Simulation summary

With rev-vdW-DF2//r2SCAN+rVV10, we obtain for the reaction [C5H14NSi]* + HfCl4 → Cl* + [C5H14NSi]HfCl3* at a full inhibitor layer of (dimethylamino)trimethylsilane (bound by SiMe3(NMe2) → SiC5H14N* + ½ H2; 1.9 per nm²) on bare Ru(0001) (1.57 nm² cell) (remark: not checked against measurements) an energy of the transition state with respect to the separated reactants of 0.85 eV, an activation energy from the adsorbed state of 1.20 eV and a reaction energy with the products still adsorbed, referenced to the separated reactants of 0.20 eV.
Calculations on (Mg, Ti)-codoped w-GaN with Mg on 12.5% and Ti on 12.5% of cation sites (fully relaxed Ga36Mg6Ti6N48 supercell, one special quasi-random structure) with hybrid DFT (HSE06) (remark: not checked against measurements) yield an a of 3.224 Å and a cell parameter c of 5.175 Å.
Calculations on a surface O atom (bonded to H and 2 Zn; accepting an H bond from O; 0.2 Å above the adsorbate-free surface's top heavy atom) beside the adsorbed product of the step O-H* + GaMe3 → O-GaMe2* + CH4 on hydroxyl-covered wurtzite-type ZnO(0001) bearing 5.6 bridge-bonded OH groups per square nanometer (θ = 0.92 nm⁻²) with PBEsol ΔSCF on r2SCAN+rVV10 geometries (remark: its lab check passed, but had no case like this; the slab has an unscreened polarization field; the slab's own field lowers the top's lines by roughly 0.2 eV against the substrate's; the product may have lower forms) yield an O 1s BE (vs. E_vac of the adsorbate-free surface, one-point calibration to experiment) of 534.53 eV and an O 1s binding energy shift relative to the substrate peak of 1.01 eV.
With r2SCAN-D4//ωB97X-D3(BJ), we obtain for gaseous SiCl2BrI (name: bromodichloroiodosilane) an adiabatic IE of 9.61 eV.
Calculations on the surface reaction SiH3Cl_ad → SiH3_ad + Cl_ad on Si-terminated MoSi2(112) (tetragonal phase) in the presence of 12.1 coadsorbed O per nm² (simulation cell of 1.24 nm² in the surface plane) with harmonic transition-state theory on r2SCAN+rVV10//rev-vdW-DF2 (remark: the same calculation in rev-vdW-DF2 missed its lab check on clean surfaces' barriers; the layer has a lower arrangement that the search missed; the surface itself rearranges; may include a further rebuilding of the surface) yield a base-10 logarithm of the reaction probability per incident gas molecule at 300 °C, if not blocked by the layer of -10.2.
With ωB97M-V//ωB97X-D3(BJ), we obtain for gaseous Ta(OH)2⁺ (triplet, cation of: dihydroxotantalum) (remark: the singlet is spin-contaminated, so the true gap may differ much; a ground state's spin is unsure) a singlet–triplet electronic energy gap (ES − ET) of 0.02 eV.
Calculations on dicobalt hexacarbonyl tert-butylacetylene adsorbed on hydroxylated monoclinic ZrO2(-111), with 4.5 bridging OH per nm² (coverage 0.75 per nm², reacted: 1 of its O on 1 Zr, 1 of its Co on 1 O, rearranged, and in the adsorbate 1 Co-C bond opened and 1 C-C and 1 Co-C bonds formed, and in the surface 1 Zr-O bond opened) with HSE06-D3//r2SCAN+rVV10 (remark: not checked against measurements; other products may be lower) yield an adsorption energy with surface reaction, referenced to the gas-phase molecule (exothermic negative) of -1.83 eV.
Calculations on Si(OH)3–CH2SiH3 in an aqueous environment (bond at the dash intact, prior to any attack) with ωB97M-V/SMD//B3LYP-D4 yield a WBI of the Si–C bond to the leaving group of 0.78, an intrinsic atomic orbital (IAO) charge on the Si center of 1.86 e, a charge of the departing C atom in the intrinsic atomic orbital basis of -1.14 e, an E_HOMO of -10.857 eV and an ε_LUMO (orbital may be diffuse) of 0.716 eV.
With DFT (r2SCAN), we obtain for a Zn atom (bonded to 4 O; 3.77 Å from the defect) at interstitial H (charge +1; as a hydroxyl; nearest metals Zn at 2.4 Å, In at 2.7 Å, In at 2.9 Å, Zn at 2.9 Å and In at 2.9 Å) in InGaZnO4 in the amorphous phase (remark: such values missed their lab check; a learned potential made the glass; includes a lasting rearrangement of the glass) a C_Q(⁶⁷Zn) of 26.3 MHz and a quadrupolar asymmetry parameter ηQ of 0.76.
Calculations on the reversible dissociation of C2H3N3(aq) to C2H2N3⁻(aq) and H⁺(aq) (ligand, in any protonation state: 1,2,4-triazole) with PBE0-D3(BJ)/SMD//B3LYP-D4 with 12 explicit outer waters (remark: the method's mean absolute error on like measurements is 1.6 log units) yield an acid dissociation exponent at 25 °C of 8.9.
Calculations on the gas-phase dissociative ionization e⁻ + SiCl2(NHtBu) → SiCl2 + NHtBu⁺ (rearranged) + 2 e⁻ with r2SCAN-D4//ωB97X-D3(BJ) (remark: not checked against measurements) yield a reaction threshold energy from thermochemistry at 0 K of 7.68 eV.
Calculations on the gas-phase ion-pair formation e⁻ + ZnMe(SH) → ZnMe⁺ + SH⁻ + e⁻ with r2SCAN-D4//ωB97X-D3(BJ) (remark: not checked against measurements) yield a reaction threshold energy from thermochemistry at 0 K of 8.88 eV.
With DFT (r2SCAN), we obtain for an O atom (bonded to 2 In and 1 Ga; to 3 In and 1 Ga without the defect; 3.51 Å from the defect) at interstitial H (charge -1; as a hydroxyl; nearest metals Zn at 2.3 Å, Zn at 2.4 Å, In at 2.5 Å, In at 2.7 Å and In at 3.3 Å) in amorphous In-Ga-Zn-O (In:Ga:Zn = 2:1:2) (remark: such values missed their lab check; a learned potential made the glass; metals trap two of the electrons, and in HSE06 such forms are almost never as stable as charge +1; includes a lasting rearrangement of the glass; the sign means little, as η is near 1) an oxygen-17 quadrupolar coupling C_Q of 3.96 MHz and a quadrupolar asymmetry parameter ηQ of 0.94.
Calculations on the Mg_Si defect in α-quartz SiO2 (total spin moment of 1 μB in the +1 charge state and 0 μB in the 0 charge state) with HSE06 + one-dimensional multiphonon theory (remark: it has rearranged away from the named sites; the same atoms are lower as another defect; such values missed their lab check badly, and real capture can be far faster) yield a direct nonradiative multiphonon hole capture cross section at T = 300 K, initial charge state 0 of 4.1e-15 cm², a direct nonradiative multiphonon hole capture cross section at T = 150 K, initial charge state 0 of 5.9e-15 cm², a direct nonradiative multiphonon hole capture cross section at T = 450 K, initial charge state 0 of 3.2e-15 cm², a hole capture coefficient Cp at 300 K by direct multiphonon capture, initial charge state 0 of 2.3e-08 cm³/s and an Ea of the hole-capture cross-section σp(T) around 300 K (initial charge state q = 0) of -0.01 eV.
With DFT (PBEsol), we obtain for hexagonal LaRh3 in P63/mmc (DFT-r2SCAN optimised crystal structure) a G/A (ballistic) across (0001) of 0.462 ×10¹⁵ S/m², a G/A (ballistic) across (10-10) of 0.559 ×10¹⁵ S/m², a G/A (ballistic) across (11-20) of 0.582 ×10¹⁵ S/m² and a G/A (ballistic) across (10-11) of 0.562 ×10¹⁵ S/m².
Calculations on CH3C(CH)CH3(ads) → CH3C(C)CH3(ads) + H(ads) on Si-terminated TaSi2(10-12) with rev-vdW-DF2 (remark: not checked against measurements) yield a reaction energy at infinite separation of the adsorbed species of -0.05 eV.
With harmonic transition-state theory on RPBE//rev-vdW-DF2, we obtain for the reaction Al(CH3)3* + IrF6* → Al(CH3)3F* + IrF5* on Al/Ir-terminated IrAl(110) (remark: the barrier may be far too high, as the path may not begin at the reactant's lowest pose; only an estimate, as no saddle converged) a log10 of the backward rate constant in site⁻¹ s⁻¹ at 300 °C and unit coverages of -18.1.
With HSE06 (partly with r2SCAN force constants) + T-matrix and Boltzmann transport, we obtain for the Sb_P defect in zinc-blende InP in F-43m (charge state q = 0) (remark: the same calculation in r2SCAN missed its lab check) a defect density required to reduce the lattice thermal conductivity by 10% at 300 K of 2.4e+18 cm⁻³ and a defect density required to reduce the lattice thermal conductivity by 50% at 300 K of 6.2e+19 cm⁻³.
Calculations on Cl on C's site in 4H-SiC in P63mc (4H polytype, charge 0, spin 1/2, on the hexagonal site of C, about Cs symmetry, nucleus: Cl with 3 Si at 2.20 to 2.51 Å, part of the defect, 2.51 Å from the atom with the most spin) with r2SCAN on HSE06 geometries (remark: the isotropic part lacks core polarization; in a test radical the isotropic part was over 25% off the all-electron value) yield a Fermi contact term for ³⁵Cl of 40.4 MHz and an anisotropic ³⁵Cl hyperfine parameter b (A∥ = a + 2b) of 2.09 MHz.
Calculations on an ordered monolayer of the silanetriol C12H12O3Si (O-H* + R-Si(OH)3 → O-Si(OH)2R* + H2O, R = biphenyl-4-yl) on β-Si3N4(0001) with 6.0 OH and 6.0 NH per nm² (2 molecules per nm², 1 per cell) with rev-vdW-DF2 (remark: not checked against measurements; the silanes aren't cross-linked) yield an energy change per molecule on reaction of the gas with the uncoated surface (negative if energy is released) of -1.27 eV and an area-normalised energy of reaction between the uncoated substrate and the vapour (negative when exothermic) of -2.5 eV/nm².
With r2SCAN ΔSCF on r2SCAN+rVV10 geometries, we obtain for a Cl atom (bonded to Al of the surface) of reacted SiMeCl3 (split into CH3Cl2Si (on Al and O) and Cl (on Al)) on bare α-Al2O3(0001) (coverage 0.73 per nm²) (remark: not checked against measurements; other products may be lower) a core-level Cl 2p3/2 binding-energy shift (relative to Cl bonded to Si in gaseous SiMeCl3) of -3.27 eV, an initial-state part of the Cl 2p3/2 shift (relative to Cl bonded to Si in gaseous SiMeCl3) of -2.50 eV and a final-state (screening) part of the Cl 2p3/2 shift (relative to Cl bonded to Si in gaseous SiMeCl3) of -0.77 eV.
Calculations on gaseous MoHF3 (name: trifluorohydridomolybdenum) with ωB97X-D3(BJ) yield a Mo–H separation of 1.651 Å, a central atom–ligand distance d(Mo–F) of 1.845 Å, a F-Mo-F bond angle of 118 degrees and an angle between the Mo–F and Mo–H bonds of 98 degrees.
With HISS, we obtain for V_O with added N near the a-Al2O3/a-InGaZn4O7 interface (at a depth of 0.2 Å in amorphous Al2O3 from interface 1) (remark: one site in one model; a metastable level in HSE06; the same calculation in HSE06 missed its lab check) a thermodynamic charge-state transition energy (+1/0) measured from the valence band top of amorphous InGaZn4O7 of 1.56 eV and a thermodynamic charge-state transition energy (0/-1) measured from the valence band top of amorphous InGaZn4O7 of 1.78 eV.
Calculations on an In atom (bonded to 5 O; to 4 O without the defect; 3.98 Å from the defect) at interstitial H (charge -1; as H on metal; nearest metals In at 1.8 Å, In at 2.1 Å, Ga at 3.3 Å, Zn at 3.4 Å and In at 3.6 Å) in amorphous In-Ga-Zn-O (In:Ga:Zn = 2:2:1) with HSE06 on r2SCAN geometries (remark: such values missed their lab check, which had only other elements; a learned potential made the glass; usually not the lowest form at this charge; the sign means little, as η is near 1) yield a ¹¹⁵In NMR quadrupolar coupling parameter C_Q of -358 MHz.